First-principles data

amorphous In69Sn19W7Mg5 oxide / r2SCAN+rVV10 (remark: a learned potential made the glass) / average In Born effective charge Z* 3.31 e / average Mg Born effective charge Z* 2.14 e / average O Born effective charge Z* -2.11 e / average Sn Born effective charge Z* 3.95 e / average W Born effective charge Z* 5.64 e
amorphous (TiO₂)₀.₃₆₇(PbO)₀.₃₁₁(Nb₂O₅)₀.₁₁₁(SiO₂)₀.₂₁₁ / r2SCAN+rVV10 (remark: a learned potential made the glass; the cells have voids) / average Nb Born effective charge Z* 5.77 e / average O Born effective charge Z* -2.38 e / average Pb Born effective charge Z* 3.12 e / average Si Born effective charge Z* 3.73 e / average Ti Born effective charge Z* 4.67 e
amorphous (SiO₂)₀.₅₁₂(B₂O₃)₀.₁₄₄(CaO)₀.₂₃₇(Al₂O₃)₀.₁₀₆ / r2SCAN+rVV10 (remark: a learned potential made the glass) / average Al Born effective charge Z* 2.67 e / average B Born effective charge Z* 2.12 e / average Ca Born effective charge Z* 2.34 e / average O Born effective charge Z* -1.65 e / average Si Born effective charge Z* 3.11 e
amorphous (HfO₂)₀.₆₇₅(Sc₂O₃)₀.₃₂₅ / r2SCAN+rVV10 (remark: a learned potential made the glass) / average Hf Born effective charge Z* 4.92 e / average O Born effective charge Z* -2.49 e / average Sc Born effective charge Z* 3.78 e